First-principles data

| Crystal | Space group | Functional | Result |
|---|---|---|---|
| Y2PtGa | P21/m | DFT-r2SCAN | electronic density of states N(E_F) with SO coupling 0.70 per eV per atom |
| Sc6CoPt5 | Cmmm | DFT-r2SCAN | electronic density of states N(E_F) with SO coupling 0.43 per eV per atom; E_coh (SOC) 5.68 eV/atom |
| TiNi5Pt6 | C2/m | DFT-r2SCAN | electronic density of states N(E_F) with SO coupling 0.95 per eV per atom; E_coh (SOC) 5.20 eV/atom |
| Ba2Pt4CuSb3 | P-4m2 | DFT-r2SCAN | electronic density of states N(E_F) with SO coupling 0.43 per eV per atom |
| MgAu5In4 | P1 | DFT-r2SCAN | electronic density of states N(E_F) with SO coupling 0.32 per eV per atom |
| La3Pt4Cu2 | C2/m | DFT-r2SCAN | electronic density of states N(E_F) with SO coupling 0.47 per eV per atom; E_coh (SOC) 5.33 eV/atom |
| Rh2PdPt | P4mm | DFT-r2SCAN | electronic density of states N(E_F) with SO coupling 1.48 per eV per atom |
| Ba2Au3Ge5 | Ibam | DFT-r2SCAN | electronic density of states N(E_F) with SO coupling 0.32 per eV per atom |